Simulation summary

RhSi growth on the Si-terminated (011) surface of MnP-type RhSi (lattice parameters b < a < c) by thermal ALD with (C5H5)Rh(C2H4)2 first and Si$_{3}$H$_{8}$ second, doses: 10 Pa for 2 s then 100 Pa for 10 s, with 5 s purges
functional: a mean-field microkinetic model on r²SCAN+rVV10//rev-vdW-DF2 (worse than guessing on published processes)
remark: this model missed its lab check; the model has no sink for the precursor's carbon, so any that stays limits growth; no growth of RhSi, with solid SiC favoured; that may be false, as this functional puts deposition too far uphill
net Rh atom uptake per ALD cycle at 100 °C: 0.00 atoms/nm²
net Si atom uptake per ALD cycle at 100 °C: 0.00 atoms/nm²
net Rh atom uptake per ALD cycle at 300 °C: 0.13 atoms/nm²
net Si atom uptake per ALD cycle at 300 °C: 0.17 atoms/nm²

Rh(C$_{2}$H$_{4}$)$_{2}$(acac)/HCOOH thermal ALD process for Rh on Rh(211), doses: 10 Pa for 2 s then 100 Pa for 10 s, with 5 s purges, acac: acetylacetonate
functional: a mean-field microkinetic model on optB88-vdW//rev-vdW-DF2 (worse than guessing on published processes)
remark: this model missed its lab check; every site acts as a step edge in the model; the model has no sink for the precursor's carbon, so any that stays limits growth; self-limited growth, with solid C favoured
net Rh atom uptake per ALD cycle at 200 °C: 1.6 atoms/nm²
net Rh atom uptake per ALD cycle at 300 °C: 2.7 atoms/nm²